Calculated properties

Q: What does HSE06 give for Hf3Ge3N8 (R-3m) (remark: doubtful: it includes the strain energy of another functional's geometry)?
A: The enthalpy of mixing ΔH_mix from the Fd-3m end members Ge3N4 and Hf3N4 is 200.6 meV per atom.

Task: estimate the RPA@r2SCAN result for HfGe5N8 (F-43m).
Answer: enthalpy of mixing ΔH_mix from the Fd-3m end members Ge3N4 and Hf3N4 112.1 meV per atom